DFT results

Task: estimate the ωB97X-D3(BJ) result for gaseous Mg(OH)⁺ (singlet, cation of: hydroxomagnesium).
Answer: Hirshfeld charge on Mg 1.30 e and Hirshfeld charge of the hydroxo ligand -0.30 e

Task: estimate the hybrid DFT (HSE06) result for substitutional iridium on the silicon site (Ir<sub>Si</sub>) in α-quartz SiO<sub>2</sub> (space group No. 154) (charge -3, spin 1, about C1 symmetry, nucleus: O with 1 Si at 1.56 Å and 1 Ir at 2.00 Å, 2.0 Å from the atom with the most spin) (remark: the ground state is unsure).
Answer: isotropic hyperfine parameter a for ¹⁷O 0.75 MHz, axial component of the ¹⁷O hyperfine tensor, (A∥ − A<sub>iso</sub>)/2 -4.72 MHz, ¹⁷O quadrupolar coupling constant C<sub>Q</sub> -5.32 MHz, η 0.40, spin density integrated over the atom's Voronoi cell 0.071 electrons and local p-channel spin population (PAW-sphere projection) 0.040 electrons

Q: What does harmonic transition-state theory on rev-vdW-DF2 give for scission of NH<sub>3</sub>* into NH<sub>2</sub>* and H* on γ-TiAl(110) terminated by Al (remark: this method missed its lab check on barriers)?
A: The log10 of the rate constant of the forward reaction in s⁻¹ at 200 °C is 4.5, the log10 of the rate constant of the forward reaction in s⁻¹ at 300 °C is 5.8, the log10 of the rate constant of the forward reaction in s⁻¹ at 400 °C is 6.7, the log10 of the reverse rate constant in s⁻¹ at 300 °C, per site at unit coverages is -0.1 and the log10 of the probability of reaction per surface impingement from the gas at 300 °C is -2.3.

Task: estimate the LAK + Boltzmann transport with a constant mean free path result for L12 ScPd<sub>3</sub> (space group No. 221) (at the r2SCAN equilibrium geometry) (remark: the same calculation in r2SCAN missed its lab check).
Answer: ordinary Hall effect (OHE) coefficient at 295 K (weak field, negative for electrons) 2.80 ×10⁻¹⁰ m³/C